First-principles data

monoclinic Hg2MgTe3 (Cc), temperature: 300, mass of: Mg, mass: 200.6; Boltzmann equation in r²SCAN, with Mg's mass set to 200.6; share of the heat-carrying phonons' scattering that is by four-phonon collisions at 300 K by the Boltzmann equation in r2SCAN, with one element's mass changed 37.5 %; free path beyond which half of the heat is carried at 300 K by the Boltzmann equation in r2SCAN, with one element's mass changed 27.4 nm; lattice thermal conductivity along a at 300 K by the Boltzmann equation in r2SCAN, with one element's mass changed 0.79 W/(m K); lattice thermal conductivity along b at 300 K by the Boltzmann equation in r2SCAN, with one element's mass changed 0.66 W/(m K); lattice thermal conductivity along c at 300 K by the Boltzmann equation in r2SCAN, with one element's mass changed 0.78 W/(m K)
monoclinic Cu2SiSe3 (Cc), temperature: 300, mass of: Cu, mass: 6.9; Boltzmann equation in r²SCAN+rVV10, with Cu's mass set to 6.9; share of the heat-carrying phonons' scattering that is by four-phonon collisions at 300 K by the Boltzmann equation in r2SCAN, with one element's mass changed 16.9 %; free path beyond which half of the heat is carried at 300 K by the Boltzmann equation in r2SCAN, with one element's mass changed 121.5 nm; lattice thermal conductivity along a at 300 K by the Boltzmann equation in r2SCAN, with one element's mass changed 11.48 W/(m K); lattice thermal conductivity along b at 300 K by the Boltzmann equation in r2SCAN, with one element's mass changed 10.82 W/(m K); lattice thermal conductivity along c at 300 K by the Boltzmann equation in r2SCAN, with one element's mass changed 10.71 W/(m K)
Al8SbAs7 (F-43m), temperature: 300, mass of: Sb, mass: 74.9; Boltzmann equation in r²SCAN, with Sb's mass set to 74.9; share of the heat-carrying phonons' scattering that is by four-phonon collisions at 300 K by the Boltzmann equation in r2SCAN, with one element's mass changed 14.0 %; free path beyond which half of the heat is carried at 300 K by the Boltzmann equation in r2SCAN, with one element's mass changed 428.2 nm; lattice thermal conductivity along a at 300 K by the Boltzmann equation in r2SCAN, with one element's mass changed 70.91 W/(m K); lattice thermal conductivity along b at 300 K by the Boltzmann equation in r2SCAN, with one element's mass changed 70.91 W/(m K); lattice thermal conductivity along c at 300 K by the Boltzmann equation in r2SCAN, with one element's mass changed 70.91 W/(m K)
Mg2HgSe3 (Cc), temperature: 300, mass of: Hg, mass: 112.4; Boltzmann equation in r²SCAN+rVV10, with Hg's mass set to 112.4; share of the heat-carrying phonons' scattering that is by four-phonon collisions at 300 K by the Boltzmann equation in r2SCAN, with one element's mass changed 28.3 %; free path beyond which half of the heat is carried at 300 K by the Boltzmann equation in r2SCAN, with one element's mass changed 44.2 nm; lattice thermal conductivity along a at 300 K by the Boltzmann equation in r2SCAN, with one element's mass changed 1.66 W/(m K); lattice thermal conductivity along b at 300 K by the Boltzmann equation in r2SCAN, with one element's mass changed 1.47 W/(m K); lattice thermal conductivity along c at 300 K by the Boltzmann equation in r2SCAN, with one element's mass changed 1.80 W/(m K)
monoclinic Cd2HgSe3 (Cc), temperature: 300, mass of: Hg, mass: 112.4; Boltzmann equation in r²SCAN+rVV10, with Hg's mass set to 112.4; share of the heat-carrying phonons' scattering that is by four-phonon collisions at 300 K by the Boltzmann equation in r2SCAN, with one element's mass changed 43.1 %; free path beyond which half of the heat is carried at 300 K by the Boltzmann equation in r2SCAN, with one element's mass changed 17.2 nm; lattice thermal conductivity along a at 300 K by the Boltzmann equation in r2SCAN, with one element's mass changed 1.23 W/(m K); lattice thermal conductivity along b at 300 K by the Boltzmann equation in r2SCAN, with one element's mass changed 1.08 W/(m K); lattice thermal conductivity along c at 300 K by the Boltzmann equation in r2SCAN, with one element's mass changed 1.14 W/(m K)
monoclinic Zn2MgTe3 (Cc), temperature: 300, grain: 20, mass of: Mg, mass: 200.6; Boltzmann equation in r²SCAN+rVV10, with Mg's mass set to 200.6; share of the heat-carrying phonons' scattering that is by four-phonon collisions at 300 K by the Boltzmann equation in r2SCAN, with one element's mass changed 14.2 %; free path beyond which half of the heat is carried at 300 K by the Boltzmann equation in r2SCAN, with one element's mass changed 195.0 nm; lattice thermal conductivity along a at 300 K by the Boltzmann equation in r2SCAN, with one element's mass changed 5.42 W/(m K); lattice thermal conductivity along b at 300 K by the Boltzmann equation in r2SCAN, with one element's mass changed 4.64 W/(m K); lattice thermal conductivity along c at 300 K by the Boltzmann equation in r2SCAN, with one element's mass changed 5.19 W/(m K); mean lattice thermal conductivity in grains of 20 nm at 300 K by the Boltzmann equation in r2SCAN, with one element's mass changed 1.19 W/(m K)
monoclinic Cd2MgTe3 (Cc), temperature: 300, mass of: Mg, mass: 112.4; Boltzmann equation in r²SCAN, with Mg's mass set to 112.4; share of the heat-carrying phonons' scattering that is by four-phonon collisions at 300 K by the Boltzmann equation in r2SCAN, with one element's mass changed 24.9 %; free path beyond which half of the heat is carried at 300 K by the Boltzmann equation in r2SCAN, with one element's mass changed 154.5 nm; lattice thermal conductivity along a at 300 K by the Boltzmann equation in r2SCAN, with one element's mass changed 5.15 W/(m K); lattice thermal conductivity along b at 300 K by the Boltzmann equation in r2SCAN, with one element's mass changed 5.15 W/(m K); lattice thermal conductivity along c at 300 K by the Boltzmann equation in r2SCAN, with one element's mass changed 5.25 W/(m K)